crystal & symmetry & case & method & remark & result \\
\hline
AgAuIn4 & No. 51 & - & DFT-HSE06 & doubtful: it includes the strain energy of another functional's geometry & total energy with respect to the P-6m2-ordered phase -2.651 meV per atom \\
Pd6AuCu & No. 123 & uniaxial [001] strain of +2.4% & EAM (force field) & - & average volume per atom 15 Å³ per atom \\
Hf3Ni4 & No. 139 & - & DFT-HSE06 & - & density of electronic states g(E) within roughly 0.2 eV on either side of the Fermi level 0.626 states/eV per atom \\
Mg2NbN3 & Cmce & - & DFT-PBEsol & - & reciprocal of the direction-averaged inverse hole effective mass 1.624 m₀ \\
sodium iron trifluoride & No. 63 & uniaxial [010] strain of +1% & DFT-PBEsol & - & total magnetic moment per atom 0.8 μB per atom \\
TaWHf2C4 & No. 12 & - & DFT-PBEsol & - & softest optical mode frequency at q = 0 (negative if unstable) 102.0 cm⁻¹ \\
InPd6Te & No. 123 & +2% axial strain along [110] at fixed cross-section & DFT-PBEsol & - & density of electronic states g(E) within roughly 0.2 eV on either side of the Fermi level 0.540 states/eV per atom; elastic strain energy 4.191 meV per atom; uniaxial stress (tension positive) 4.355 GPa \\
CdGa2SnAs4 & I-42m & - & TPSSh & - & calculated band gap 0.4 eV \\
C5H6N2S5 & No. 2 & - & HSE12s & - & calculated lowest direct band-gap energy E_dir 1.922 eV \\
CaAuBi & P63/mmc & - & DFT-r2SCAN & - & ΔH_f -0.7 eV/atom \\
SnGeSi6 & No. 82 & biaxially strained by +2.4% in the (100) plane, cell otherwise fixed & DFT-r2SCAN & - & reciprocal of the direction-averaged inverse hole effective mass 0.168 m₀; elastic strain energy 14.85 meV per atom; ⟨σ_∥⟩ (tension positive) 4.324 GPa \\
FeTlAl & No. 107 & - & DFT-r2SCAN & doubtful & ΔH_f 0.4 eV/atom \\
YHfZr6Cu4 & No. 107 & - & DFT (LDA) & - & density of electronic states g(E) within roughly 0.4 eV on either side of the Fermi level 0.716 states/eV per atom \\
SnBiSbTe4 & P21/m & - & rev-vdW-DF2 & - & average volume per atom 33 Å³ per atom \\
C3H3IN2O3 & No. 11 & under an applied pressure of 1.5 GPa & rVV10 & - & softest optical mode frequency at q = 0 (negative if unstable) 45.57 cm⁻¹ \\
La6Mn2InGaS14 & No. 143 & spin polarization neglected & r2SCAN+rVV10 & - & energy difference ΔE with respect to the ferromagnetically initialised state 1925 meV per Mn atom \\
Mg4SSe2Te & No. 42 & - & DFT-PBEsol & - & strong-absorption edge at α = 10 × 10⁴ cm⁻¹ 3.638 eV; optical reflectivity at a wavelength of 589 nm 18.46 %; refractive index n (λ = 589 nm) 2.507; extinction coefficient k at 589 nm 0.000; refractive index n (λ = 193 nm) 2.067; extinction coefficient k at 193 nm 1.824 \\
Co2SiGe & No. 8 & uniaxial [001] strain of -0.8% & MACE-MPA-0 (machine-learned potential) & - & elastic strain energy 0.633 meV per atom; uniaxial stress (tension positive) -2.035 GPa \\
IrF4 & Fdd2 & at 7.5 GPa & DFT-PBEsol & doubtful: differences from other cells or methods may come from unequal k-meshes, smearings or other settings & maximum spin magnetic moment on a single atom 0.438 μB \\
A15 Cr3Rh & - & under biaxial strain of -1% in the (001) plane & r2SCAN+SOC & - & density of electronic states g(E) within roughly 0.2 eV on either side of the Fermi level 1.469 states/eV per atom; elastic strain energy 4.149 meV per atom; ⟨σ_∥⟩ (tension positive) -5.518 GPa \\
LuHBrI & P-3m1 & P-3m1 order with 15% unlike pairs & HSE06+D3 & - & average volume per atom 24 Å³ per atom \\
Np2Rh2Sn & No. 127 & - & PET-OMat-S (machine-learned potential) & - & ΔH_f -0.4 eV/atom \\
Ta3VC4 & No. 221 & - & DFT-r2SCAN & - & calculated density 12.43 g/cm^3; nearest-neighbor distance averaged over all atoms 2.205 Å; lattice parameter a 4.410 Å; ⟨d_NN⟩ (V site, 6-fold coordination) 2.205 Å \\
NbV2Pb6 & No. 21 & - & DFT-PBEsol & - & density of electronic states g(E) within roughly 0.2 eV on either side of the Fermi level 0.735 states/eV per atom; spin polarization around the Fermi energy 15.46 %; maximum spin magnetic moment on a single atom 1.618 μB \\
W4S2Te3Se3 & Pm & - & rVV10 & without LO-TO splitting & ω_max(Γ) 359 cm⁻¹ \\
AlAsSiS & No. 156 & biaxially strained by +1% in the (0001) plane, cell otherwise fixed & optB88-vdW & - & reciprocal of the direction-averaged inverse hole effective mass 0.538 m₀ \\
C4H12I4N2 & No. 2 & under an applied pressure of 3 GPa & evGW0@r2SCAN & - & calculated band gap 3.8 eV \\
Cs2TlBiCl6 & No. 225 & - & revM06 & - & average volume per atom 37 Å³ per atom \\
PbGe2Si5 & No. 25 & +2.4% axial strain along [001] at fixed cross-section & DFT-r2SCAN & - & calculated band gap 0.0 eV \\
Hf2Ti2SSe7 & P3m1 & - & rev-vdW-DF2 & - & lattice parameter a 3.622 Å; cell parameter along the c axis 24.15 Å; calculated density 6.279 g/cm^3; nearest-neighbor distance averaged over all atoms 2.591 Å \\
MnRuCl6 & No. 12 & keeping the MnRuBr6 lattice & rev-vdW-DF2 & - & density of electronic states g(E) within roughly 0.2 eV on either side of the Fermi level 0.663 states/eV per atom; spin polarization around the Fermi energy -21.51 %; maximum spin magnetic moment on a single atom 4.142 μB \\
AgCuHgSiSe4 & No. 82 & - & PET-OMAD-S (machine-learned potential) & - & bulk modulus 61 GPa \\